[r²SCAN shifted to the HSE06 gap] Ag2MoI4O14 (space group C2/c): nb(589 nm) = 2.19, refractive index (589 nm, 28° from c) = 2.26, refractive index at 589 nm in a direction 19° from the a axis = 2.30
[r²SCAN+rVV10 shifted to the HSE06 gap] Na2CsTeCl (space group Cmcm, No. 63): refractive index at 589 nm for light polarized along a = 2.00, nb(589 nm) = 1.93, index of refraction along c at a wavelength of 589 nm = 2.02
[r²SCAN+rVV10 shifted to the HSE06 gap] BiSr2BaLi3Sb2 (space group Amm2, No. 38): refractive index at 589 nm for light polarized along a = 3.91, nb(589 nm) = 3.96, index of refraction along c at a wavelength of 589 nm = 3.91
[r²SCAN+rVV10 shifted to the HSE06 gap] EuCaRb2P2 (space group P-4m2, No. 115): RI at 589 nm (polarization ⊥ c) = 2.59, index of refraction along c at a wavelength of 589 nm = 2.47
[r²SCAN shifted to the HSE06 gap] LaBN2 (space group R-3c, No. 167): RI at 589 nm (polarization ⊥ c) = 2.54, index of refraction along c at a wavelength of 589 nm = 2.40
[r²SCAN+rVV10 shifted to the HSE06 gap] C9H3BrOS2 (space group P-1, No. 2): refractive index at 589 nm for light polarized at 53° to b = 1.98, refractive index (589 nm, 33° from c) = 2.06, refractive index at 589 nm for light polarized at 51° to b = 2.43
[r²SCAN shifted to the HSE06 gap] SrSnS3 (space group Cmcm): refractive index at 589 nm for light polarized along a = 2.91, nb(589 nm) = 2.95, index of refraction along c at a wavelength of 589 nm = 2.91
[r²SCAN+rVV10 shifted to the HSE06 gap] Rb2Sb4S7 (space group P-1, No. 2): refractive index (589 nm, 48° from c) = 2.48, refractive index at 589 nm for light polarized at 8° to b = 2.86, refractive index (589 nm, 44° from c) = 2.99
[r²SCAN+U shifted to the HSE06 gap] vanadium sesquioxide (space group P1, No. 1): refractive index at 589 nm for light polarized at 28° to b = 2.40, refractive index at 589 nm in a direction 17° from the a axis = 2.41, refractive index (589 nm, 19° from c) = 2.49
[r²SCAN shifted to the HSE06 gap] Rb3TcF8 (space group P63mc): RI at 589 nm (polarization ⊥ c) = 1.56, index of refraction along c at a wavelength of 589 nm = 1.57
[r²SCAN shifted to the HSE06 gap] AgCa2F6 (space group P-1, No. 2): refractive index at 589 nm for light polarized at 41° to b = 1.51, refractive index at 589 nm in a direction 52° from the a axis = 1.63, refractive index (589 nm, 42° from c) = 1.72
[r²SCAN shifted to the HSE06 gap] AgRb2BrF3 (space group Amm2, No. 38): refractive index at 589 nm for light polarized along a = 1.51, nb(589 nm) = 1.57, index of refraction along c at a wavelength of 589 nm = 0.06